Task: estimate the r2SCAN result for PtTaGe [#11].
Answer: elastic Debye temperature 292.5 K

Task: estimate the PBEsol result for MnPt2Fe [#47] (remark: not the ground state).
Answer: elastic Debye temperature 330.9 K

Task: estimate the PBEsol result for SnTi2Zn2O8 [#12].
Answer: elastic Debye temperature 428.8 K

Task: estimate the HSE12s result for InHfSc2 [#123].
Answer: elastic Debye temperature 295.2 K

Q: What does PBEsol give for rock-salt SrO [Fm-3m]?
A: The elastic Debye temperature is 439.7 K.
In the lab, it shows a Debye temperature of 438.1 K (rock salt, 298 K, from elastic constants, Hill average of single-crystal elastic constants, ultrasonic pulse).

Task: estimate the PBEsol result for In2SrBa [#160].
Answer: elastic Debye temperature 154.9 K

Task: estimate the PBEsol result for Bi2NbTaP2 [#6].
Answer: elastic Debye temperature 244.4 K

Task: estimate the PET-OMat-S (machine-learned potential) result for AlGa5P4As2 [#8].
Answer: elastic Debye temperature 391.9 K

Task: estimate the r²SCAN+D3(BJ) result for C4H4I2HgN2 [#15].
Answer: elastic Debye temperature 132.4 K

Q: What does vdW-DF2 give for WPbO4 [#141]?
A: The elastic Debye temperature is 190.0 K.

Q: What does SevenNet-l3i5 (machine-learned potential) give for GaNiTa [#63]?
A: The elastic Debye temperature is 222.5 K.

Q: What does BLYP give for KLaSeTe [#160]?
A: The elastic Debye temperature is 186.4 K.

Q: What does r2SCAN give for Hf2ScAs [#63]?
A: The elastic Debye temperature is 294.8 K.

Q: What does r2SCAN give for Al3Sb2Se [#71]?
A: The elastic Debye temperature is 352.7 K.

Q: What does PBEsol give for Ga2InScO6 [#44]?
A: The elastic Debye temperature is 544.1 K.

Task: estimate the HSE06 result for MgAg2ZrSe4 [I-4].
Answer: elastic Debye temperature 164.3 K

Task: estimate the PBEsol result for WNb2SiGe5 [#5].
Answer: elastic Debye temperature 492.1 K

Q: What does PBEsol give for NiRu2 [#63]?
A: The elastic Debye temperature is 517.5 K.

Q: What does r2SCAN give for CaTiN2O8 [P-3]?
A: The elastic Debye temperature is 590.8 K.

Task: estimate the PBEsol result for zinc-blende CdS [F-43m].
Answer: elastic Debye temperature 220.2 K, elastic constant C11 98.55 GPa, elastic constant C12 47.01 GPa, elastic constant C13 64.67 GPa, elastic constant C33 83.08 GPa and elastic constant C44 26.92 GPa
Measurements on CdS (wurtzite, P63mc) find a Debye temperature of 215 K (calorimetric, low-temperature limit).

Q: What does PBEsol give for Zr2HfScN4 [#10]?
A: The elastic Debye temperature is 662.4 K.

Q: What does r2SCAN give for Au3NbS3Se [R3m]?
A: The elastic Debye temperature is 187.8 K.

Q: What does r2SCAN give for Rh5Mo [#65]?
A: The elastic Debye temperature is 497.4 K.

Task: estimate the r2SCAN result for PdPtGeSi [#99].
Answer: elastic Debye temperature 325.1 K